Calculated properties

At the DFT (r2SCAN) level, Sc2InGaN4 (Cmmm) (+3.6% biaxial strain in the (100) plane, other dimensions held) shows an E(ε) − E(0) of 41.09 meV per atom and an average of the two in-plane principal stresses (tension taken as positive) of 15.23 GPa.
According to MACE-MPA-0 (machine-learned potential), Ti4N3 (Cmmm) (-2.25% axial strain along [010] at fixed cross-section) has an E(ε) − E(0) of 6.732 meV per atom and a uniaxial stress σ (positive in tension) of -9.081 GPa.